[DFT-r2SCAN] Ag2CdGeS4 (I-42m): G_H = 16.17 GPa, Hill Young's modulus E_H = 44.63 GPa, elastic stiffness c11 = 75.16 GPa, elastic stiffness c12 = 56.48 GPa, elastic stiffness c13 = 54.00 GPa
[DFT-PBEsol] magnesium sodium aluminum selenide Mg2NaAlSe4 (I-42m, No. 121), using the Mg2AgAlSe4 cell parameters: G_H = 10.67 GPa, Hill Young's modulus E_H = 30.00 GPa, elastic stiffness c11 = 63.60 GPa, elastic stiffness c12 = 49.43 GPa, elastic stiffness c13 = 49.27 GPa
[DFT-r2SCAN] yttrium lanthanum oxide YLa3O6 (R-3, No. 148): G_H = 50.85 GPa, Hill Young's modulus E_H = 129.9 GPa, elastic stiffness c11 = 212.0 GPa, elastic stiffness c12 = 94.88 GPa, elastic stiffness c13 = 53.15 GPa
[MACE-MPA-0 (machine-learned potential)] W-Mo-Co compound WMoCo6 (P-6m2, No. 187): G_H = 135.3 GPa, Hill Young's modulus E_H = 346.0 GPa, elastic stiffness c11 = 458.9 GPa, elastic stiffness c12 = 153.7 GPa, elastic stiffness c13 = 155.8 GPa, elastic stiffness c33 = 497.1 GPa
[PET-MAD-S 1.6 (machine-learned potential)] Pb4HgTe5 (I4/mmm): G_H = 19.02 GPa, Hill Young's modulus E_H = 48.92 GPa, elastic stiffness c11 = 67.02 GPa, elastic stiffness c12 = 41.19 GPa, elastic stiffness c13 = 14.05 GPa, elastic stiffness c33 = 72.66 GPa
[GFN1-xTB (tight binding)] Au-Cu compound AuCu8 (I4/mmm, No. 139): G_H = 20.12 GPa, Hill Young's modulus E_H = 55.70 GPa, elastic stiffness c11 = 114.1 GPa, elastic stiffness c12 = 57.38 GPa, elastic stiffness c13 = 69.34 GPa, elastic stiffness c33 = 99.47 GPa
[DFT-PBEsol] MgIn2HfO6 (R-3) (remark: doubtful: the cells may differ in a second way, such as a distortion that only some of them made, so their differences needn't come from the stated change): G_H = 73.30 GPa, Hill Young's modulus E_H = 186.6 GPa, elastic stiffness c11 = 259.7 GPa, elastic stiffness c12 = 109.3 GPa, elastic stiffness c13 = 74.75 GPa, elastic stiffness c33 = 209.8 GPa
[PET-MAD-S 1.6 (machine-learned potential)] Pb4HgS5 (I4/mmm): G_H = 17.97 GPa, Hill Young's modulus E_H = 46.41 GPa, elastic stiffness c11 = 64.16 GPa, elastic stiffness c12 = 33.58 GPa, elastic stiffness c13 = 12.11 GPa, elastic stiffness c33 = 89.85 GPa
[PET-OMAD-S (machine-learned potential)] In4Al2PSb5 (P3m1): G_H = 20.95 GPa, Hill Young's modulus E_H = 54.58 GPa, elastic stiffness c11 = 72.81 GPa, elastic stiffness c12 = 33.80 GPa, elastic stiffness c13 = 27.36 GPa, elastic stiffness c33 = 93.78 GPa
[DFT-PBEsol] Hg3BeSTe3 (Amm2, No. 38): G_H = 17.74 GPa, Hill Young's modulus E_H = 47.53 GPa, isotropic Poisson ratio (VRH) = 0.340, longitudinal acoustic velocity (polycrystalline average) = 3.146 km s⁻¹, polycrystalline shear wave velocity = 1.550 km s⁻¹, elastic Debye temperature θ_D = 169.0 K
[MACE-MPA-0 (machine-learned potential)] Cu-Co-Al compound Cu2CoAl4 (P4/mmm, No. 123): G_H = 55.62 GPa, Hill Young's modulus E_H = 146.2 GPa, elastic stiffness c11 = 229.8 GPa, elastic stiffness c12 = 55.30 GPa, elastic stiffness c13 = 98.99 GPa, elastic stiffness c33 = 214.1 GPa
[PET-MAD-S 1.6 (machine-learned potential)] silver cadmium gallium telluride AgCd2GaTe4 (Pm, No. 6): G_H = 11.12 GPa, Hill Young's modulus E_H = 30.48 GPa, isotropic Poisson ratio (VRH) = 0.371, longitudinal acoustic velocity (polycrystalline average) = 3.087 km s⁻¹, polycrystalline shear wave velocity = 1.398 km s⁻¹, elastic Debye temperature θ_D = 145.8 K
[MACE-MPA-0 (machine-learned potential)] Co2O3 (Ia-3): G_H = 48.60 GPa, Hill Young's modulus E_H = 126.2 GPa, elastic stiffness c11 = 176.7 GPa, elastic stiffness c12 = 68.56 GPa, elastic stiffness c44 = 45.25 GPa, isotropic Poisson ratio (VRH) = 0.299
[MACE-MPA-0 (machine-learned potential)] rhodium lead arsenide Rh2PbAs (Pmc21, No. 26): G_H = 34.85 GPa, Hill Young's modulus E_H = 93.72 GPa, isotropic Poisson ratio (VRH) = 0.344, longitudinal acoustic velocity (polycrystalline average) = 3.697 km s⁻¹, polycrystalline shear wave velocity = 1.801 km s⁻¹, elastic Debye temperature θ_D = 226.3 K
[DFT-r2SCAN] Hf2GaAl3 (R-3m): G_H = 102.3 GPa, Hill Young's modulus E_H = 242.3 GPa, elastic stiffness c11 = 262.5 GPa, elastic stiffness c12 = 58.48 GPa, elastic stiffness c13 = 62.18 GPa, elastic stiffness c33 = 259.9 GPa
[DFT-PBEsol] magnesium zinc telluride Mg3Zn4Te7 (Cm, No. 8), using the Cd3Zn4Te7 cell parameters: G_H = 17.17 GPa, Hill Young's modulus E_H = 45.32 GPa, isotropic Poisson ratio (VRH) = 0.320, longitudinal acoustic velocity (polycrystalline average) = 3.679 km s⁻¹, polycrystalline shear wave velocity = 1.894 km s⁻¹
[MACE-MPA-0 (machine-learned potential)] Sr-La-Ga compound SrLaGa8 (C2/m, No. 12): G_H = 22.21 GPa, Hill Young's modulus E_H = 57.69 GPa, isotropic Poisson ratio (VRH) = 0.299, longitudinal acoustic velocity (polycrystalline average) = 3.557 km s⁻¹, polycrystalline shear wave velocity = 1.905 km s⁻¹, elastic Debye temperature θ_D = 228.6 K
[SevenNet-l3i5 (machine-learned potential)] Mn-Fe-Pb-Sn compound Mn4Fe2PbSn (P-4m2, No. 115) (remark: not the ground state; doubtful: it relaxed to a cell whose proportions differ from the given one's by over 8%): G_H = 52.64 GPa, Hill Young's modulus E_H = 135.4 GPa, elastic stiffness c11 = 140.0 GPa, elastic stiffness c12 = 99.47 GPa, elastic stiffness c13 = 77.55 GPa, elastic stiffness c33 = 160.0 GPa
[SevenNet-l3i5 (machine-learned potential)] Nb-Cr-Pt compound NbCrPt6 (P4/mmm, No. 123): G_H = 59.38 GPa, Hill Young's modulus E_H = 162.9 GPa, elastic stiffness c11 = 269.7 GPa, elastic stiffness c12 = 189.5 GPa, elastic stiffness c13 = 179.3 GPa, elastic stiffness c33 = 274.0 GPa
[MACE-MPA-0 (machine-learned potential)] La-Pd-Zn compound LaPd2Zn2 (I4/mmm, No. 139): G_H = 18.53 GPa, Hill Young's modulus E_H = 51.44 GPa, elastic stiffness c11 = 96.58 GPa, elastic stiffness c12 = 53.10 GPa, elastic stiffness c13 = 74.36 GPa, elastic stiffness c33 = 111.7 GPa
[PET-OMat-S (machine-learned potential)] niobium boride NbB3 (R-3m, No. 166): G_H = 117.3 GPa, Hill Young's modulus E_H = 304.7 GPa, elastic stiffness c11 = 434.1 GPa, elastic stiffness c12 = 100.9 GPa, elastic stiffness c13 = 180.6 GPa, elastic stiffness c33 = 505.8 GPa
[SevenNet-l3i5 (machine-learned potential)] Y-Pt-Pb-Ga compound Y2Pt4PbGa (P-31m, No. 162): G_H = 32.31 GPa, Hill Young's modulus E_H = 88.48 GPa, maximum zone-centre vibrational frequency of the computational cell = 183.0 cm^-1, ΔE relative to the P-3m1 configuration = -6.496 meV/atom, isotropic Poisson ratio (VRH) = 0.369, longitudinal acoustic velocity (polycrystalline average) = 3.516 km s⁻¹
[MACE-MPA-0 (machine-learned potential)] ScZrNO2 (Imma): G_H = 78.10 GPa, Hill Young's modulus E_H = 205.4 GPa, isotropic Poisson ratio (VRH) = 0.315, longitudinal acoustic velocity (polycrystalline average) = 7.831 km s⁻¹, polycrystalline shear wave velocity = 4.069 km s⁻¹, elastic Debye temperature θ_D = 579.2 K
[SevenNet-l3i5 (machine-learned potential)] Cd2GeSiP4 (I-4, No. 82): G_H = 25.74 GPa, Hill Young's modulus E_H = 68.20 GPa, elastic stiffness c11 = 91.32 GPa, elastic stiffness c12 = 54.44 GPa, elastic stiffness c13 = 53.04 GPa, elastic stiffness c33 = 81.18 GPa